With r2SCAN+U, we obtain for CdMn2O4 (space group I41/a, tetragonal) a ρ of 5.68 g cm⁻³. In experiments on CdMn2O4 (I41/amd), the density is 5520 kg/m³.
Calculations on Al2CaLa2Mg (space group Cmmm, orthorhombic) with DFT (PBE) yield a net magnetization of 0.00 Bohr magnetons per atom.
With PBEsol+DMFT at 600 K with a fixed double counting, paramagnetic, we obtain for NiRh2S4 (space group Fd-3m) a gap in the paramagnetic DMFT spectral function of 0.0 eV, an effective mass enhancement from dynamical mean-field theory of 1.3, a Sommerfeld constant per formula unit calculated within DMFT of 11.1 mJ/(mol K²), a largest equal-time local moment along one axis in DMFT of 1.21 μB and a largest persistent on-site moment along one axis in the paramagnetic DMFT solution of 0.2 μB.
Calculations on AcBaO6PaTi (space group R3, rhombohedral) with DFT (r2SCAN) yield a maximum magnetic moment on an individual atom of 0.74 μB, a net magnetization of 0.15 T and an energetic preference for ferromagnetism over the lowest-lying alternative ordering of 3 meV per magnetic atom.